{"formula": "Mn6Fe", "sg": "C2/m, #12", "xc": "r²SCAN", "bulk modulus B0 [GPa]": 82}
{"formula": "germanium", "sg": "I-42d, #122", "measured": "Ge (Fd-3m): bulk modulus 77.2 GPa (isothermal)", "xc": "r²SCAN", "bulk modulus B0 [GPa]": 73}
{"formula": "Ca2HfMnC2N2", "sg": "P63/mmc", "xc": "r²SCAN", "bulk modulus B0 [GPa]": 145}
{"formula": "W2Re10C7", "sg": "P-6m2", "xc": "r²SCAN", "bulk modulus B0 [GPa]": 421}
{"formula": "La2CoNi9", "sg": "Immm, #71", "xc": "r²SCAN", "bulk modulus B0 [GPa]": 144}
{"formula": "Bi6Po2Te4Se3", "sg": "P-3m1", "xc": "r2SCAN+D4", "bulk modulus B0 [GPa]": 29}
{"formula": "LiCo(PO4)(OH)", "sg": "P-1, #2", "xc": "r2SCAN+U", "bulk modulus B0 [GPa]": 118}
{"formula": "Ni2RhIn3", "sg": "Cmmm", "xc": "r²SCAN", "bulk modulus B0 [GPa]": 122}
{"formula": "LuNi3H", "sg": "Pm-3m", "xc": "r²SCAN", "bulk modulus B0 [GPa]": 158}
{"formula": "LiHfMnH6", "sg": "F-43m, #216", "xc": "r²SCAN", "bulk modulus B0 [GPa]": 116}
{"formula": "TiWN2", "sg": "P-6m2, #187", "xc": "r²SCAN", "bulk modulus B0 [GPa]": 335}
{"formula": "SiO2", "sg": "C2/m", "measured": "SiO2 (amorphous, fused silica): bulk modulus 36.6 GPa", "xc": "r²SCAN", "bulk modulus B0 [GPa]": 256}
{"formula": "NaCl-type magnesium polonide", "xc": "r²SCAN", "bulk modulus B0 [GPa]": 43}
{"formula": "BaIn", "sg": "Cmcm", "xc": "GGA-PBEsol", "bulk modulus B0 [GPa]": 20}
{"formula": "Y4AuTe3", "sg": "Cmmm, #65", "xc": "r2SCAN+rVV10", "bulk modulus B0 [GPa]": 63}
{"formula": "MoPO4", "sg": "Cmcm, #63", "xc": "r2SCAN+U", "bulk modulus B0 [GPa]": 117}